Simulation summary

Calculations on tetragonal VCrMn2 in P4/mmm, #123 with r2SCAN + spin-orbit coupling yield a μ_orb of Cr (spins ∥ c) of -0.015 μB, a μ_orb of Mn (spins ∥ c) of 0.008 μB, an orbital magnetic moment of chromium with spins along the a axis of -0.015 μB and an orbital magnetic moment of manganese with spins along the a axis of 0.008 μB.
With r2SCAN + spin-orbit coupling, we obtain for tetragonal LaMn2Si2B in P4/mmm, #123 a μ_orb of La (spins ∥ c) of 0.004 μB, a μ_orb of Mn (spins ∥ c) of 0.009 μB, a μ_orb of B (spins ∥ c) of -0.003 μB, an orbital magnetic moment of lanthanum with spins along the a axis of -0.004 μB, an orbital magnetic moment of manganese with spins along the a axis of 0.013 μB and an orbital magnetic moment of boron with spins along the a axis of -0.002 μB.
With r2SCAN + spin-orbit coupling, we obtain for monoclinic Ni3Ir in C2/m, #12 a mL(Ir) with the spin axis along [0.05 0 1] of 0.067 μB and a mL(Ir) with the spin axis along [1 0 0.16] of 0.062 μB.
Calculations on tetragonal MnPdAu2 in P4/mmm, #123 with r2SCAN + spin-orbit coupling yield a μ_orb of Mn (spins ∥ c) of 0.008 μB, a μ_orb of Pd (spins ∥ c) of 0.007 μB and an orbital magnetic moment of manganese with spins along the a axis of 0.005 μB.
Calculations on MgVF5 in P21/c with r2SCAN + spin-orbit coupling yield a mL(V) with the spin axis along [1 0 0.19] of -0.039 μB.
With r2SCAN + spin-orbit coupling, we obtain for Fe5Ir4 in I4/mmm a μ_orb of Ir (spins ∥ c) of 0.018 μB and an orbital magnetic moment of iridium with spins along the a axis of -0.008 μB.
Calculations on orthorhombic HfMnB4 in Cmmm, #65 with r2SCAN + spin-orbit coupling yield a mL(Mn) with the spin axis along [−0.44 1 0] of 0.023 μB.
Calculations on Ti4CoNi in P4/mmm with r2SCAN + spin-orbit coupling yield a μ_orb of Co (spins ∥ c) of 0.040 μB.
With r2SCAN + spin-orbit coupling, we obtain for monoclinic Fe3Ir2 in C2/m, #12 a mL(Ir) with the spin axis along [0.42 0 1] of 0.028 μB and an Ir orbital magnetic moment (spin quantization axis along b) of 0.005 μB.
With r2SCAN + spin-orbit coupling, we obtain for tetragonal Ca2FeNi3P4 in P-4m2, #115 a μ_orb of Fe (spins ∥ c) of 0.029 μB and an orbital magnetic moment of iron with spins along the a axis of 0.058 μB.
Calculations on orthorhombic CuMnGeS4 in Imma, #74 with r2SCAN + spin-orbit coupling yield a μ_orb of Mn (spins ∥ c) of 0.004 μB and an orbital magnetic moment of manganese with spins along the a axis of 0.003 μB.
With r2SCAN + spin-orbit coupling, we obtain for orthorhombic La2FeIr2 in Immm, #71 a mL(Fe) with the spin axis along [1 −0.95 0] of 0.036 μB, a mL(Ir) with the spin axis along [1 −0.95 0] of 0.019 μB, a mL(Fe) with the spin axis along [1 0.52 0] of 0.038 μB and a mL(Ir) with the spin axis along [1 0.52 0] of -0.008 μB.
With r2SCAN + spin-orbit coupling, we obtain for HfNbV in Imma an orbital magnetic moment of vanadium with spins along the a axis of -0.065 μB and a V orbital magnetic moment (spin quantization axis along b) of -0.042 μB.
With r2SCAN + spin-orbit coupling, we obtain for orthorhombic FeCoGe4 in Cmmm, #65 an orbital magnetic moment of iron with spins along the a axis of 0.010 μB, an orbital magnetic moment of cobalt with spins along the a axis of 0.027 μB and a Fe orbital magnetic moment (spin quantization axis along b) of 0.017 μB.
With r2SCAN + spin-orbit coupling, we obtain for PdCr6S8 in R-3 a μ_orb of Cr (spins ∥ c) of -0.013 μB and an orbital magnetic moment of chromium with spins along the a axis of -0.014 μB.
Calculations on orthorhombic Sc2ZrFe in Cmcm, #63 with r2SCAN + spin-orbit coupling yield a Sc orbital magnetic moment (spin quantization axis along b) of 0.002 μB, a Zr orbital magnetic moment (spin quantization axis along b) of -0.010 μB, a Fe orbital magnetic moment (spin quantization axis along b) of 0.039 μB, an orbital magnetic moment of scandium with spins along the a axis of 0.002 μB, an orbital magnetic moment of zirconium with spins along the a axis of -0.010 μB and an orbital magnetic moment of iron with spins along the a axis of 0.040 μB.
Calculations on NbV5Mn6 in Cmmm with r2SCAN + spin-orbit coupling yield an orbital magnetic moment of niobium with spins along the a axis of -0.023 μB.
With r2SCAN + spin-orbit coupling, we obtain for CrFeB in Ima2 a Cr orbital magnetic moment (spin quantization axis along b) of -0.003 μB, a μ_orb of Cr (spins ∥ c) of -0.001 μB and a μ_orb of Fe (spins ∥ c) of 0.036 μB.
With r2SCAN + spin-orbit coupling, we obtain for CoRhIr6 in P4/mmm an orbital magnetic moment of cobalt with spins along the a axis of 0.067 μB, an orbital magnetic moment of rhodium with spins along the a axis of -0.018 μB, a μ_orb of Co (spins ∥ c) of 0.057 μB and a μ_orb of Rh (spins ∥ c) of 0.009 μB.
With r2SCAN + spin-orbit coupling, we obtain for Mn3Ge in Pm-3n a m_orb(Mn) for M ∥ [111] of 0.011 μB and a m_orb(Mn) for M ∥ [2 −1 −1] of 0.009 μB.
Calculations on tetragonal MnPd2Au9 in P4/mmm, #123 with r2SCAN + spin-orbit coupling yield a μ_orb of Mn (spins ∥ c) of -0.003 μB and an orbital magnetic moment of manganese with spins along the a axis of 0.004 μB.
With r2SCAN + spin-orbit coupling, we obtain for orthorhombic VFeNiRu in Pmmm, #47 an orbital magnetic moment of nickel with spins along the a axis of 0.016 μB and an orbital magnetic moment of ruthenium with spins along the a axis of 0.027 μB.
With r2SCAN + spin-orbit coupling, we obtain for hexagonal ZrCo2Ga3 in P6/mmm, #191 a μ_orb of Zr (spins ∥ c) of -0.001 μB, a μ_orb of Co (spins ∥ c) of 0.042 μB and a Zr orbital magnetic moment (spin quantization axis along b) of 0.007 μB.
With r2SCAN + spin-orbit coupling, we obtain for Ti3TaMn2 in P4/mmm a μ_orb of Ta (spins ∥ c) of 0.005 μB, a μ_orb of Mn (spins ∥ c) of 0.010 μB, an orbital magnetic moment of tantalum with spins along the a axis of 0.002 μB and an orbital magnetic moment of manganese with spins along the a axis of 0.015 μB.